{"compound": "Ru1−xCox (x = 0.25)", "space_group": "P6_3/mmc, no. 194", "system": "substitutionally disordered alloy", "method": "DFT (r2SCAN)", "enthalpy of formation [eV atom⁻¹]": 0.1}
{"compound": "tetragonal Ca4AsPO", "space_group": "I4mm, no. 107", "system": "vacant O site (Va(O))", "method": "r2SCAN with HSE06 band edges", "remark": "further charges may be stable", "emission FWHM at room temperature for hole capture in charge state 0 [eV]": 0.34}
{"compound": "orthorhombic CaGaO(BO3)", "space_group": "Ccc2, no. 37", "system": "La at the Ca position (La(Ca))", "method": "hybrid DFT (HSE06)", "(+/-) CTL above the VBM [eV]": 5.20, "(+/-) CTL below the CBM [eV]": 0.65}
{"compound": "SrMg4Ga2", "space_group": "Cmmm", "system": "(001) surface, ending in Mg2Ga2 over SrMg2", "method": "DFT (r2SCAN)", "work function [eV]": 4.2}
{"compound": "monoclinic SrCuScSe3", "space_group": "P2_1/m, no. 11", "system": "Mg at the Sc position (Mg(Sc)), defect formation energy minimized over growth conditions", "method": "r2SCAN with HSE06 band edges", "remark": "further charges may be stable", "ΔE_f(q = -1) with the Fermi energy at the VBM [eV]": 0.62}
{"compound": "AlN", "system": "Ca–Sc defect pair (Ca(Al)–Sc(Al))", "method": "DFT (r2SCAN)", "pair binding energy (Ca(Al)^{•} + Sc(Al)^{×} -> (Ca(Al)–Sc(Al))^{•}, isolated defects minus complex) [eV]": -0.04, "pair binding energy (Ca(Al)^{×} + Sc(Al)^{×} -> (Ca(Al)–Sc(Al))^{×}, isolated defects minus complex) [eV]": -0.02, "pair binding energy (Ca(Al)′ + Sc(Al)^{×} -> (Ca(Al)–Sc(Al))′, isolated defects minus complex) [eV]": 0.00}
{"compound": "monoclinic HfO2", "system": "migration of the Mn interstitial, q=+3, unpaired electrons: 4", "method": "hybrid DFT (HSE06)", "migration energy in the (1 0 0) plane [eV]": 2.88}
{"compound": "tetragonal TiTaO4", "space_group": "I4_1md, no. 109", "system": "(310) slab, 2 O termination above TiTa, from the bulk band edges", "method": "hybrid DFT (HSE06)", "E_vac − E_CBM [eV]": 4.0}
{"compound": "α-Al2O3", "space_group": "R-3c", "system": "C on Al's site next to Ca on Al's site", "method": "DFT (r2SCAN)", "pair binding energy (C(Al)^{••} + Ca(Al)^{•} -> (C(Al)–Ca(Al))^{•••}, isolated defects minus complex) [eV]": 0.59, "pair binding energy (C(Al)^{•} + Ca(Al)^{×} -> (C(Al)–Ca(Al))^{•}, isolated defects minus complex) [eV]": 1.08, "pair binding energy (C(Al)^{•} + Ca(Al)′ -> (C(Al)–Ca(Al))^{×}, isolated defects minus complex) [eV]": 1.14, "pair binding energy (C(Al)^{×} + Ca(Al)′ -> (C(Al)–Ca(Al))′, isolated defects minus complex) [eV]": 0.60, "pair binding energy (C(Al)′ + Ca(Al)′ -> (C(Al)–Ca(Al))′′, isolated defects minus complex) [eV]": 0.35}
{"compound": "cubic Ba2AlNbO6", "space_group": "Fm-3m, no. 225", "system": "vacant Al site (Va(Al)), defect formation energy minimized over growth conditions", "method": "r2SCAN with HSE06 band edges", "formation energy (E_F = E_g/2) [eV]": 1.14}
{"compound": "CuZn2AlS4", "space_group": "I-42m", "system": "Ni on Zn's site", "method": "r2SCAN with HSE06 band edges", "emission FWHM at room temperature for hole capture in charge state -1 [eV]": 0.25}
{"compound": "monoclinic C12H6Li2O4", "space_group": "P2_1/c, no. 14", "system": "vacant H site (Va(H)), 4e Wyckoff site, (x, y, z) = (0.5, 0.05, 0.17)", "method": "r2SCAN+rVV10 with HSE06 band edges", "remark": "further charges may be stable", "no. of unpaired e⁻ (charge +1)": 0.00, "no. of unpaired e⁻ (charge 0)": 1}